Calculated properties

At the PBE level, TaW₂CN₂ (P3m1) shows a crystal density of 15.28 g cm⁻³, an average nearest-neighbour interatomic distance of 2.194 Å, a unit cell dimension a of 2.927 Å, a lattice parameter c of 8.623 Å and an average of the 6 shortest interatomic distances from the W site of 2.196 Å.
According to PBEsol, NbVN₂ (Cm) has a crystal density of 7.456 g cm⁻³, an average nearest-neighbour interatomic distance of 2.100 Å, a unit cell dimension a of 9.828 Å, a unit-cell parameter b of 5.674 Å, a lattice parameter c of 7.368 Å and an angle between the a and c axes of the conventional cell of 131.8 degrees.
At the PBEsol level, antifluorite Mg₂C shows a crystal density of 2.528 g cm⁻³, an average nearest-neighbour interatomic distance of 2.347 Å, a unit cell dimension a of 5.421 Å and an average of the 4 shortest interatomic distances from the Mg site of 2.347 Å. As measured, it has a density of 2.503 g/cm³ (cubic).
At the PBEsol level, TiCo (Pm-3m) (ε_biax = -3% in the (001) plane) (remark: not the ground state) shows a crystal density of 7.141 g cm⁻³, an average nearest-neighbour interatomic distance of 2.530 Å, a d_min(Ti–first shell) of 2.530 Å, a longest Ti–neighbour distance in the first coordination sphere of 2.530 Å and a lattice strain Δd/d_0 of the (001) planes of 4.199 %.
At the PBE level, KAuO₅ (Ibam) shows a crystal density of 4.246 g cm⁻³, an average nearest-neighbour interatomic distance of 1.755 Å, a unit cell dimension a of 7.793 Å, a unit-cell parameter b of 9.833 Å, a lattice parameter c of 12.90 Å and an average of the 2 shortest interatomic distances from the O site of 1.579 Å.
At the PBEsol level, β-V2N (P-31m) shows a crystal density of 6.314 g cm⁻³, an average nearest-neighbour interatomic distance of 1.970 Å, a unit cell dimension a of 4.847 Å, a lattice parameter c of 4.493 Å and an average of the 3 shortest interatomic distances from the V site of 1.971 Å. In the lab, V2N (P-31m) shows a density of 5.99 g/cm³ (specific gravity) and a = 4.91, c = 4.541 Å (β, hexagonal ε-Fe2N type, at nitrogen-rich phase boundary).
At the PBE level, ScTiN2 (P4mm) shows a crystal density of 4.800 g cm⁻³, an average nearest-neighbour interatomic distance of 2.137 Å, a unit cell dimension a of 3.095 Å and a lattice parameter c of 13.09 Å.
At the PBEsol level, Cr₃CuN (Pm-3m) shows a crystal density of 7.398 g cm⁻³, an average nearest-neighbour interatomic distance of 2.026 Å, a unit cell dimension a of 3.743 Å and an average of the 12 shortest interatomic distances from the Cu site of 2.646 Å.
At the rev-vdW-DF2 level, SbB₃N₄ (P-6m2) shows a crystal density of 3.849 g cm⁻³, an average nearest-neighbour interatomic distance of 1.737 Å, a unit cell dimension a of 3.007 Å, a lattice parameter c of 11.58 Å and an average of the 3 shortest interatomic distances from the Sb site of 1.736 Å.
At the PBE+D3(BJ) level, LiTi3Se6 (P-3m1) shows a crystal density of 5.355 g cm⁻³, an average nearest-neighbour interatomic distance of 2.554 Å, a unit cell dimension a of 3.514 Å, a lattice parameter c of 18.11 Å and a d_avg (Se site to first-shell neighbours) of 2.567 Å.
At the rev-vdW-DF2 level, VTiSSe3 (P3m1) shows a crystal density of 5.104 g cm⁻³, an average nearest-neighbour interatomic distance of 2.477 Å, a unit cell dimension a of 3.405 Å, a lattice parameter c of 11.92 Å and an average of the 6 shortest interatomic distances from the Ti site of 2.534 Å.
According to PBE, SrTiO₃ (P4mm) has a crystal density of 4.945 g cm⁻³, an average nearest-neighbour interatomic distance of 2.080 Å, a unit cell dimension a of 3.934 Å, a lattice parameter c of 3.981 Å and a shortest interatomic distance involving Ti of 1.869 Å. As measured, SrTiO3 (Pm-3m) has a density of 5.13 g/cm³ (synthetic).